Simulation summary

gaseous BiH2, name: bismuth dihydride | G0W0@ωB97X-D3(BJ)//ωB97X-D3(BJ) (remark: not checked against measurements) | ionization energy of occupied level 1, counted from the highest, degenerate levels grouped 8.4 eV | ionization energy of occupied level 2, counted from the highest, degenerate levels grouped 10.3 eV | ionization energy of occupied level 3, counted from the highest, degenerate levels grouped 10.6 eV | ionization energy of occupied level 4, counted from the highest, degenerate levels grouped 11.7 eV | ionization energy of occupied level 5, counted from the highest, degenerate levels grouped 18.6 eV | ionization energy of occupied level 6, counted from the highest, degenerate levels grouped 19.4 eV
gaseous Ag(allyl), name: (allyl)silver | G0W0@ωB97X-D3(BJ)//ωB97X-D3(BJ) (remark: not checked against measurements) | ionization energy of occupied level 1, counted from the highest, degenerate levels grouped 7.5 eV | ionization energy of occupied level 2, counted from the highest, degenerate levels grouped 10.3 eV | ionization energy of occupied level 3, counted from the highest, degenerate levels grouped 11.6 eV | ionization energy of occupied level 4, counted from the highest, degenerate levels grouped 11.7 eV | ionization energy of occupied level 5, counted from the highest, degenerate levels grouped 12.1 eV | ionization energy of occupied level 6, counted from the highest, degenerate levels grouped 12.3 eV
gaseous TiBr, name: titanium monobromide | G0W0@ωB97X-D3(BJ)//ωB97X-D3(BJ) (remark: not checked against measurements) | ionization energy of occupied level 1, counted from the highest, degenerate levels grouped 7.0 eV | ionization energy of occupied level 2, counted from the highest, degenerate levels grouped 8.0 eV | ionization energy of occupied level 3, counted from the highest, degenerate levels grouped 10.0 eV | ionization energy of occupied level 4, counted from the highest, degenerate levels grouped 10.2 eV | ionization energy of occupied level 5, counted from the highest, degenerate levels grouped 10.9 eV | ionization energy of occupied level 6, counted from the highest, degenerate levels grouped 22.5 eV
gaseous GeHFCl2, name: dichlorofluorogermane | G0W0@ωB97X-D3(BJ)//ωB97X-D3(BJ) | ionization energy of occupied level 1, counted from the highest, degenerate levels grouped 12.5 eV | ionization energy of occupied level 2, counted from the highest, degenerate levels grouped 12.6 eV | ionization energy of occupied level 3, counted from the highest, degenerate levels grouped 13.0 eV | ionization energy of occupied level 4, counted from the highest, degenerate levels grouped 14.1 eV | ionization energy of occupied level 5, counted from the highest, degenerate levels grouped 14.2 eV | ionization energy of occupied level 6, counted from the highest, degenerate levels grouped 15.9 eV
gaseous RhCp(chd), name: (1,3-cyclohexadiene)(cyclopentadienyl)rhodium | G0W0@ωB97X-D3(BJ)//ωB97X-D3(BJ) (remark: not checked against measurements) | ionization energy of occupied level 1, counted from the highest, degenerate levels grouped 7.2 eV | ionization energy of occupied level 2, counted from the highest, degenerate levels grouped 8.0 eV | ionization energy of occupied level 3, counted from the highest, degenerate levels grouped 8.2 eV | ionization energy of occupied level 4, counted from the highest, degenerate levels grouped 8.5 eV | ionization energy of occupied level 5, counted from the highest, degenerate levels grouped 10.0 eV | ionization energy of occupied level 6, counted from the highest, degenerate levels grouped 10.8 eV
gaseous c-C3H6, name: cyclopropane | G0W0@ωB97X-D3(BJ)//ωB97X-D3(BJ) | ionization energy of occupied level 1, counted from the highest, degenerate levels grouped 11.0 eV | ionization energy of occupied level 2, counted from the highest, degenerate levels grouped 13.3 eV | ionization energy of occupied level 3, counted from the highest, degenerate levels grouped 16.1 eV | ionization energy of occupied level 4, counted from the highest, degenerate levels grouped 17.1 eV
gaseous ZrCl3(NEtMe), name: trichloro(ethylmethylamido)zirconium | G0W0@ωB97X-D3(BJ)//ωB97X-D3(BJ) (remark: not checked against measurements) | ionization energy of occupied level 1, counted from the highest, degenerate levels grouped 9.5 eV | ionization energy of occupied level 2, counted from the highest, degenerate levels grouped 11.5 eV | ionization energy of occupied level 3, counted from the highest, degenerate levels grouped 11.5 eV | ionization energy of occupied level 4, counted from the highest, degenerate levels grouped 11.8 eV | ionization energy of occupied level 5, counted from the highest, degenerate levels grouped 11.9 eV | ionization energy of occupied level 6, counted from the highest, degenerate levels grouped 12.3 eV
gaseous BH3(NMe3), name: trihydrido(trimethylamine)boron | G0W0@ωB97X-D3(BJ)//ωB97X-D3(BJ) | ionization energy of occupied level 1, counted from the highest, degenerate levels grouped 10.5 eV | ionization energy of occupied level 2, counted from the highest, degenerate levels grouped 11.7 eV | ionization energy of occupied level 3, counted from the highest, degenerate levels grouped 13.9 eV | ionization energy of occupied level 4, counted from the highest, degenerate levels grouped 14.1 eV | ionization energy of occupied level 5, counted from the highest, degenerate levels grouped 15.0 eV | ionization energy of occupied level 6, counted from the highest, degenerate levels grouped 15.1 eV
gaseous W(CF3)Cl5, name: pentachloro(trifluoromethyl)tungsten | G0W0@ωB97X-D3(BJ)//ωB97X-D3(BJ) (remark: not checked against measurements) | ionization energy of occupied level 1, counted from the highest, degenerate levels grouped 10.7 eV | ionization energy of occupied level 2, counted from the highest, degenerate levels grouped 11.4 eV | ionization energy of occupied level 3, counted from the highest, degenerate levels grouped 11.5 eV | ionization energy of occupied level 4, counted from the highest, degenerate levels grouped 11.9 eV | ionization energy of occupied level 5, counted from the highest, degenerate levels grouped 12.1 eV | ionization energy of occupied level 6, counted from the highest, degenerate levels grouped 13.1 eV
gaseous BHF, name: fluorohydridoboron | G0W0@ωB97X-D3(BJ)//ωB97X-D3(BJ) (remark: not checked against measurements) | ionization energy of occupied level 1, counted from the highest, degenerate levels grouped 9.3 eV | ionization energy of occupied level 2, counted from the highest, degenerate levels grouped 15.0 eV | ionization energy of occupied level 3, counted from the highest, degenerate levels grouped 15.9 eV | ionization energy of occupied level 4, counted from the highest, degenerate levels grouped 17.3 eV | ionization energy of occupied level 5, counted from the highest, degenerate levels grouped 17.3 eV | ionization energy of occupied level 6, counted from the highest, degenerate levels grouped 17.9 eV
gaseous TiF4(thf), name: tetrafluoro(tetrahydrofuran)titanium | G0W0@ωB97X-D3(BJ)//ωB97X-D3(BJ) (remark: not checked against measurements) | ionization energy of occupied level 1, counted from the highest, degenerate levels grouped 11.6 eV | ionization energy of occupied level 2, counted from the highest, degenerate levels grouped 12.9 eV | ionization energy of occupied level 3, counted from the highest, degenerate levels grouped 13.3 eV | ionization energy of occupied level 4, counted from the highest, degenerate levels grouped 13.5 eV | ionization energy of occupied level 5, counted from the highest, degenerate levels grouped 14.1 eV | ionization energy of occupied level 6, counted from the highest, degenerate levels grouped 14.5 eV
gaseous Al(SH)3, name: tris(sulfanyl)aluminium | G0W0@ωB97X-D3(BJ)//ωB97X-D3(BJ) | ionization energy of occupied level 1, counted from the highest, degenerate levels grouped 10.2 eV
gaseous CrF5, name: chromium pentafluoride | G0W0@ωB97X-D3(BJ)//ωB97X-D3(BJ) (remark: not checked against measurements) | ionization energy of occupied level 1, counted from the highest, degenerate levels grouped 13.3 eV | ionization energy of occupied level 2, counted from the highest, degenerate levels grouped 14.9 eV | ionization energy of occupied level 3, counted from the highest, degenerate levels grouped 15.2 eV | ionization energy of occupied level 4, counted from the highest, degenerate levels grouped 15.2 eV | ionization energy of occupied level 5, counted from the highest, degenerate levels grouped 15.5 eV | ionization energy of occupied level 6, counted from the highest, degenerate levels grouped 16.3 eV
gaseous GaO(OH), name: hydroxooxogallium | G0W0@ωB97X-D3(BJ)//ωB97X-D3(BJ) | ionization energy of occupied level 1, counted from the highest, degenerate levels grouped 10.3 eV
gaseous Pt(vtms)(CO)2, name: dicarbonyl(vinyltrimethylsilane)platinum | G0W0@ωB97X-D3(BJ)//ωB97X-D3(BJ) (remark: not checked against measurements) | ionization energy of occupied level 1, counted from the highest, degenerate levels grouped 8.8 eV | ionization energy of occupied level 2, counted from the highest, degenerate levels grouped 9.2 eV | ionization energy of occupied level 3, counted from the highest, degenerate levels grouped 9.5 eV | ionization energy of occupied level 4, counted from the highest, degenerate levels grouped 9.8 eV | ionization energy of occupied level 5, counted from the highest, degenerate levels grouped 10.1 eV | ionization energy of occupied level 6, counted from the highest, degenerate levels grouped 10.7 eV
gaseous IrCp(CO)(NMe3), name: carbonyl(cyclopentadienyl)(trimethylamine)iridium | G0W0@ωB97X-D3(BJ)//ωB97X-D3(BJ) (remark: not checked against measurements) | ionization energy of occupied level 1, counted from the highest, degenerate levels grouped 6.0 eV | ionization energy of occupied level 2, counted from the highest, degenerate levels grouped 7.0 eV | ionization energy of occupied level 3, counted from the highest, degenerate levels grouped 7.7 eV | ionization energy of occupied level 4, counted from the highest, degenerate levels grouped 8.5 eV | ionization energy of occupied level 5, counted from the highest, degenerate levels grouped 9.2 eV | ionization energy of occupied level 6, counted from the highest, degenerate levels grouped 9.8 eV
gaseous InCl2(hfac), name: dichloro(hexafluoroacetylacetonato)indium | G0W0@ωB97X-D3(BJ)//ωB97X-D3(BJ) | ionization energy of occupied level 1, counted from the highest, degenerate levels grouped 10.8 eV
gaseous PH2(OtBu), name: (tert-butoxy)phosphine | G0W0@ωB97X-D3(BJ)//ωB97X-D3(BJ) | ionization energy of occupied level 1, counted from the highest, degenerate levels grouped 9.6 eV | ionization energy of occupied level 2, counted from the highest, degenerate levels grouped 10.6 eV | ionization energy of occupied level 3, counted from the highest, degenerate levels grouped 11.5 eV | ionization energy of occupied level 4, counted from the highest, degenerate levels grouped 12.7 eV | ionization energy of occupied level 5, counted from the highest, degenerate levels grouped 13.1 eV | ionization energy of occupied level 6, counted from the highest, degenerate levels grouped 13.4 eV
gaseous CF3C≡CH, name: 3,3,3-trifluoropropyne | G0W0@ωB97X-D3(BJ)//ωB97X-D3(BJ) | ionization energy of occupied level 1, counted from the highest, degenerate levels grouped 12.2 eV | ionization energy of occupied level 2, counted from the highest, degenerate levels grouped 15.4 eV | ionization energy of occupied level 3, counted from the highest, degenerate levels grouped 15.5 eV | ionization energy of occupied level 4, counted from the highest, degenerate levels grouped 16.2 eV | ionization energy of occupied level 5, counted from the highest, degenerate levels grouped 17.2 eV | ionization energy of occupied level 6, counted from the highest, degenerate levels grouped 18.9 eV
gaseous Sb(OH)2, name: dihydroxoantimony | G0W0@ωB97X-D3(BJ)//ωB97X-D3(BJ) (remark: not checked against measurements) | ionization energy of occupied level 1, counted from the highest, degenerate levels grouped 8.0 eV | ionization energy of occupied level 2, counted from the highest, degenerate levels grouped 10.9 eV | ionization energy of occupied level 3, counted from the highest, degenerate levels grouped 11.4 eV | ionization energy of occupied level 4, counted from the highest, degenerate levels grouped 11.6 eV | ionization energy of occupied level 5, counted from the highest, degenerate levels grouped 12.5 eV | ionization energy of occupied level 6, counted from the highest, degenerate levels grouped 12.7 eV
gaseous GeH2(NHMe2), name: (dimethylamine)dihydridogermanium | G0W0@ωB97X-D3(BJ)//ωB97X-D3(BJ) | ionization energy of occupied level 1, counted from the highest, degenerate levels grouped 7.8 eV | ionization energy of occupied level 2, counted from the highest, degenerate levels grouped 10.3 eV | ionization energy of occupied level 3, counted from the highest, degenerate levels grouped 11.3 eV | ionization energy of occupied level 4, counted from the highest, degenerate levels grouped 14.3 eV | ionization energy of occupied level 5, counted from the highest, degenerate levels grouped 15.0 eV | ionization energy of occupied level 6, counted from the highest, degenerate levels grouped 15.4 eV
gaseous SeHCl, name: chlorohydridoselenium | G0W0@ωB97X-D3(BJ)//ωB97X-D3(BJ) | ionization energy of occupied level 1, counted from the highest, degenerate levels grouped 9.5 eV | ionization energy of occupied level 2, counted from the highest, degenerate levels grouped 11.8 eV | ionization energy of occupied level 3, counted from the highest, degenerate levels grouped 12.8 eV | ionization energy of occupied level 4, counted from the highest, degenerate levels grouped 13.6 eV | ionization energy of occupied level 5, counted from the highest, degenerate levels grouped 15.0 eV
gaseous SCl, name: sulfur monochloride | G0W0@ωB97X-D3(BJ)//ωB97X-D3(BJ) (remark: not checked against measurements) | ionization energy of occupied level 1, counted from the highest, degenerate levels grouped 9.7 eV | ionization energy of occupied level 2, counted from the highest, degenerate levels grouped 10.1 eV | ionization energy of occupied level 3, counted from the highest, degenerate levels grouped 11.0 eV | ionization energy of occupied level 4, counted from the highest, degenerate levels grouped 13.2 eV | ionization energy of occupied level 5, counted from the highest, degenerate levels grouped 13.8 eV | ionization energy of occupied level 6, counted from the highest, degenerate levels grouped 14.3 eV
gaseous NbF5(SMe2), name: (dimethyl sulfide)pentafluoroniobium | G0W0@ωB97X-D3(BJ)//ωB97X-D3(BJ) (remark: not checked against measurements) | ionization energy of occupied level 1, counted from the highest, degenerate levels grouped 10.7 eV | ionization energy of occupied level 2, counted from the highest, degenerate levels grouped 12.7 eV | ionization energy of occupied level 3, counted from the highest, degenerate levels grouped 13.9 eV | ionization energy of occupied level 4, counted from the highest, degenerate levels grouped 14.0 eV | ionization energy of occupied level 5, counted from the highest, degenerate levels grouped 14.6 eV | ionization energy of occupied level 6, counted from the highest, degenerate levels grouped 15.1 eV